Calculated properties

At the HSE level, a neutral Zr vacancy (site 2 of 2) in ScZr4Se8 in R-3m (26-atom cell, from the pure elements) (remark: doubtful: it includes the strain energy of another functional's geometry) shows a formation energy of 4.6 eV.
According to r²SCAN, a neutral vacant silver site in MgAgCu₂ in I4̄m2, #119 (32-site supercell, all Δμ = 0 relative to the elemental phases) has a formation energy of 0.9 eV.
At the N12 level, a neutral vacant nitrogen site (site 1 of 2) in Zr₄AlN₃ in P6₃/mmc, #194 (48-site supercell, all Δμ = 0 relative to the elemental phases) (remark: doubtful: it includes the strain energy of another functional's geometry) shows a formation energy of 3.0 eV.
At the rVV10 level, a neutral vacant selenium site (site 2 of 5) in ZrTi₄Se₁₀ in P3̄m1, #164 (45-site supercell, all Δμ = 0 relative to the elemental phases) shows a formation energy of 2.0 eV.
According to mBEEF, a neutral vacant germanium site (next to 4 Ge, 2 Ta and 2 Ti) in TiTaCu₂Ge₄ in P4mm, #99 (32-site supercell, all Δμ = 0 relative to the elemental phases) (remark: doubtful: it includes the strain energy of another functional's geometry) has a formation energy of 1.3 eV.
According to r²SCAN, a neutral Ti-on-In antisite in HfTiInN in P-3m1 (32-atom cell, from the pure elements) has a formation energy of 0.8 eV.
At the GGA-PBEsol level, a neutral Fe vacancy in MoFeRhNi in I-4m2 (36-atom cell, from the pure elements) shows a formation energy of 1.7 eV.
At the r²SCAN level, a neutral vacant germanium site in YbRu₂Ge₂ in I4/mmm, #139 (25-site supercell, all Δμ = 0 relative to the elemental phases) shows a formation energy of 3.8 eV.
At the DFT-LDA level, a neutral germanium-on-gallium antisite (5-fold site) in Ba₂Zn₄Ga₃Ge in C222, #21 (30-site supercell, all Δμ = 0 relative to the elemental phases) (remark: doubtful: it includes the strain energy of another functional's geometry) shows a formation energy of -0.3 eV.
At the DFT-LDA level, a neutral vacant lanthanum site in LaNi₂Al₃ in P6/mmm, #191 (36-site supercell, all Δμ = 0 relative to the elemental phases) (remark: doubtful: it includes the strain energy of another functional's geometry) shows a formation energy of 4.9 eV.
At the r2SCAN+D4 level, a neutral vacant copper site (6-fold site) in MgCu₅ in F4̄3m, #216 (48-atom host supercell, Cu-rich regime) shows a formation energy of 1.0 eV.
According to GGA-PBEsol, a neutral selenium interstitial in Cr₂GaSe₄ in Fd3̄m, #227 (28-site supercell, all Δμ = 0 relative to the elemental phases) has a formation energy of 1.9 eV.
At the vdW-DF2 level, a neutral Ti-on-K antisite (site 1 of 2) in K2TiWN4 in I-4 (40-atom cell, from the pure elements) (remark: doubtful: it includes the strain energy of another functional's geometry) shows a formation energy of 2.7 eV.
At the r2SCAN+SOC level, neutral interstitial hydrogen in MgTa₃B₈ in P6/mmm, #191 (48-site supercell, all Δμ = 0 relative to the elemental phases) shows a formation energy of 1.0 eV.
At the r²SCAN level, a neutral vacant niobium site (site 4 of 4) in Nb₁₅In in Pm3̄m, #221 (32-atom host supercell, In-rich regime) shows a formation energy of 2.8 eV.
At the r²SCAN level, a neutral Nb vacancy (site 5 of 5) in TaNb14Sb in P4/mmm (32-atom cell, from the pure elements) shows a formation energy of 2.7 eV.